Within r²SCAN molecular dynamics, the recoil ejection of TiH from the surface of pristine TiN(100) after an uptake of 1.4 H atoms nm⁻² (8.95 eV of recoil energy imparted along the outward normal to the entire TiH moiety, attached via 5 Ti–N bonds with its Ti lying 1.75 Å beneath the topmost atom, 0.71 nm² simulation cell, 0 K, single run) is found to have a maximum atomic displacement in the slab as the TiH clears the surface of 0.15 Å.

Within r²SCAN molecular dynamics, the recoil ejection of CuI from the surface of clean Cu(111) + 6.1 I/nm² (single trajectory, E_recoil = 5.973 eV, whole-group kick of CuI (shared ligands counted) outward along the surface normal, 9 Cu-Cu + 2 I-Cu anchoring bonds, Cu depth 2.22 Å below the highest atom, 0.66 nm² cell at 0 K) is found to have a maximum atomic displacement in the slab as the CuI clears the surface of 2.09 Å.

Within r²SCAN molecular dynamics, the recoil ejection of AlCl from the surface of clean Al(111) + 1.2 Cl/nm² (kick along the outward normal to the group fragment of 1 Al and 1 Cl as a whole, which has 6 Al-Al bonds to the surface and whose Al lies 2.18 Å below the highest atom, 0.83 nm² cell at 0 K, one trajectory after a recoil of 2.819 eV) is found to have a largest displacement in the slab (as the fragment of 1 Al and 1 Cl comes clear) of 0.23 Å.

Within r²SCAN molecular dynamics, the recoil ejection of MoS from the surface of clean Mo(100) + 7.6 S/nm² (outward-normal kick to the whole MoS group incl. shared ligands, 9 Mo-Mo, 3 Mo-S and 4 S-Mo bonds to the surface, Mo 1.25 Å below the highest atom, 0.79 nm² cell, 0 K, single trajectory at 10.25 eV recoil) is found to have a maximum atomic displacement in the slab as the MoS clears the surface of 0.39 Å.